First-principles data

a Ga dangling bond (backed by three N) with Mg in place of the Ga near the interface of SiO2 on the polar faces of GaN, 0.7 Å into the GaN from interface 1, the Ga face, (0001), of GaN against SiO2 by hybrid DFT (HSE06) (remark: one site in one model; a hybrid's energy for a metal is a doubtful reference; not checked against measurements) -> passivation reaction energy (negative if exothermic) exchanging atoms with hcp Mg and α-Ga (Fermi level at mid-gap of GaN) -0.85 eV